Simulation summary

## trigonal HfZr2SnSe8 (#164), vanadium replacing Hf, 1 in 4
r2SCAN meta-GGA results
remark: doubtful
net spin moment of the cell: 1.031 μB